{"formula": "GaBP2", "sg": "R3m", "xc": "PBEsol+D3(BJ)", "computed band gap [eV]": 0.1}